nickel(II) sulfate (P2₁/m) / HSE06 / calculated VBM–CBM gap: 5.13 eV
Cs3At2Br (P-3m1) / HSE06 / calculated VBM–CBM gap: 4.24 eV
GdNiO2 (C2/m) / HSE06 / calculated VBM–CBM gap: 2.94 eV
Li₂S₅O₁₆ (C2/c) / HSE06 / calculated VBM–CBM gap: 6.92 eV
RaPb(BO3)2 (R-3) / r²SCAN / calculated VBM–CBM gap: 2.41 eV
AuGeBi (C2) / HSE06 / calculated VBM–CBM gap: 0.00 eV
KTlHfF₆ (P3̄1c) / r²SCAN / calculated VBM–CBM gap: 5.24 eV
BaMnSi₃O₉ (P6̄c2) / r2SCAN+U / calculated VBM–CBM gap: 2.85 eV
Fr3Cu3Sb2 (R-3m) / r2SCAN+rVV10 / calculated VBM–CBM gap: 1.41 eV
MgTa₂(P₂O₇)₃ (P2₁/c) / HSE06 / calculated VBM–CBM gap: 5.32 eV
Na₃Sc₂PuTe₆ (C2/m) / HSE06 / calculated VBM–CBM gap: 1.55 eV
ordered Ba₀.₅Sr₀.₅Br₂ (R3̄m) / HSE06 / calculated VBM–CBM gap: 5.54 eV
C₁₂H₁₁CdCl₂N₅O₃ (P1̄) / HSE06 / calculated VBM–CBM gap: 3.22 eV
MgSnSe2 (R-3m) / HSE06 / calculated VBM–CBM gap: 0.77 eV
Ca₂YbSe₃ (P3̄m1) / HSE06 / calculated VBM–CBM gap: 1.42 eV
Tl₃Bi₂NpSe₆ (C2/m) / HSE06 / calculated VBM–CBM gap: 1.06 eV
MnTi₃V₂(PO₄)₆ (R3) / HSE06 / calculated VBM–CBM gap: 1.66 eV
SnAs₂Po₄ (R3̄m) / r2SCAN+rVV10 / calculated VBM–CBM gap: 0.00 eV
Li2CoRh2O6 (C2/m) / HSE06 / calculated VBM–CBM gap: 1.66 eV
AuIrBr₄ (C2/c) / r2SCAN+rVV10 / calculated VBM–CBM gap: 2.05 eV
Pr₈B₇Cl₇ (P1̄) / HSE06 (remark: 4f levels left out) / calculated VBM–CBM gap: 0.00 eV
Ba₆NpO₈ (Fm3̄m) / HSE06 / calculated VBM–CBM gap: 2.54 eV
C₁₂H₁₀Cl₂HgN₄O₂ (P2/c) / HSE06 / calculated VBM–CBM gap: 3.88 eV
Cs₂RbSnSb₂ (Ibam) / r2SCAN+rVV10 / calculated VBM–CBM gap: 0.00 eV
PbTi₂O₅ (Pmmn) / GW (G0W0@r2SCAN) / calculated VBM–CBM gap: 4.39 eV
KCuCl₂F (I4/mcm) / r²SCAN / calculated VBM–CBM gap: 1.02 eV
CaBi₂MnO₆ (R3) / HSE06 / calculated VBM–CBM gap: 2.84 eV
BiAuS₂ (P1) / HSE06 / calculated VBM–CBM gap: 1.44 eV
K2NaZnF6 (Fm-3m) / HSE06 / calculated VBM–CBM gap: 0.68 eV
Ba4SrCl10 (I4/m) / HSE06 / calculated VBM–CBM gap: 6.79 eV
Na2BeF4 (P21/c) / HSE06 / calculated VBM–CBM gap: 9.21 eV
LaMnS₃ (Pnma) / HSE06 / calculated VBM–CBM gap: 0.26 eV